First-principles data

According to r²SCAN+U, CuLiO2 (P21/c) has a κL along a at 300 K (BTE, r2SCAN+U) of 4.39 W/mK, a b-axis lattice thermal conductivity κl at T = 300 K from Boltzmann transport theory at the r²SCAN+U level of 3.82 W/mK, a r²SCAN+U Boltzmann transport lattice thermal conductivity κ_lat along [001] at 300 K of 5.46 W/mK, a lattice thermal conductivity along the most conductive direction at 300 K (BTE, r2SCAN+U) of 5.96 W/mK, a Λ50 (r2SCAN+U phonon BTE, 300 K) of 19.4 nm and a r2SCAN+U BTE mean phonon thermal conductivity at 300 K neglecting phonon-isotope scattering of 4.39 W/mK. According to r²SCAN, RbSb2 (C2/m) has a V/N of 38.8 Å^3/atom. At the r²SCAN+rVV10 level, Ca2SnO4 (calcium orthostannate) (Pbam) (temperature: 300) shows a highest principal lattice thermal conductivity (LTC) at 300 K from an r2SCAN phonon BTE calculation of 18.54 W/mK, a r2SCAN-BTE orientationally averaged lattice thermal conductivity at 300 K in the isotopically pure limit of 12.80 W/mK, a fractional four-phonon contribution to the inverse lifetime of heat-carrying phonons at 300 K from Boltzmann transport theory at the r2SCAN level of 5.1 %, a Λ at κ_cum/κL = 0.5 (r2SCAN phonon BTE, 300 K) of 37.8 nm, a r2SCAN phonon thermal conductivity in the a direction at 300 K from Boltzmann transport theory of 9.64 W/mK and a κ_lat,b (300 K, BTE, r2SCAN) of 9.52 W/mK. At the r²SCAN level, Ag4Cd4Ga3AlTe6Se6 (P1) shows a calculated band gap Eg of 0.91 eV.